{"formula": "Se2SnTa", "sg": "P-6m2", "xc": "DFT (PBEsol)", "atomic volume [Å3/atom]": 23}
{"formula": "GeN4Sc2Zn", "sg": "Pm", "xc": "DFT (LDA)", "electron effective mass m* [m_e]": 0.24}